Computed values

With r2SCAN meta-GGA, we obtain for La3Au2N [C2/c] an imaginary dielectric function ε2 (interband only) at 0.5 eV of 53, an imaginary dielectric function ε2 (interband only) at 0.75 eV of 39, an imaginary dielectric function ε2 (interband only) at 1 eV of 30, an imaginary dielectric function ε2 (interband only) at 1.25 eV of 22, an imaginary dielectric function ε2 (interband only) at 1.5 eV of 13 and an imaginary dielectric function ε2 (interband only) at 2 eV of 8.4.
Calculations on MgZrIr [Pnma] with r2SCAN meta-GGA yield an imaginary dielectric function ε2 (interband only) at 3 eV of 14 and an imaginary dielectric function ε2 (interband only) at 5 eV of 12.
Calculations on YPtAl [Pnma] with r2SCAN meta-GGA yield an imaginary dielectric function ε2 (interband only) at 3 eV of 10 and an imaginary dielectric function ε2 (interband only) at 5 eV of 7.2.
With r2SCAN meta-GGA, we obtain for Pd2Pt5Ag [Pbam] an imaginary dielectric function ε2 (interband only) at 0.5 eV of 183, an imaginary dielectric function ε2 (interband only) at 0.75 eV of 97, an imaginary dielectric function ε2 (interband only) at 1 eV of 60, an imaginary dielectric function ε2 (interband only) at 1.25 eV of 41, an imaginary dielectric function ε2 (interband only) at 1.5 eV of 32 and an imaginary dielectric function ε2 (interband only) at 2 eV of 20.
With r2SCAN meta-GGA, we obtain for EuNi2B2C [I4/mmm] an imaginary dielectric function ε2 (interband only) at 0.5 eV of 42, an imaginary dielectric function ε2 (interband only) at 0.75 eV of 37, an imaginary dielectric function ε2 (interband only) at 1 eV of 26, an imaginary dielectric function ε2 (interband only) at 1.25 eV of 24, an imaginary dielectric function ε2 (interband only) at 1.5 eV of 22 and an imaginary dielectric function ε2 (interband only) at 2 eV of 18.
Calculations on Lu3Ni6Si2 [Im-3m] with r2SCAN meta-GGA yield an imaginary dielectric function ε2 (interband only) at 3 eV of 9.2 and an imaginary dielectric function ε2 (interband only) at 5 eV of 6.6.
Calculations on BaAlSi [P-6m2] with r2SCAN meta-GGA yield an imaginary dielectric function ε2 (interband only) at 3 eV of 13 and an imaginary dielectric function ε2 (interband only) at 5 eV of 8.3.
With r2SCAN meta-GGA, we obtain for SrNi2Ga2 [P4/nmm] an imaginary dielectric function ε2 (interband only) at 3 eV of 7.3 and an imaginary dielectric function ε2 (interband only) at 5 eV of 4.3.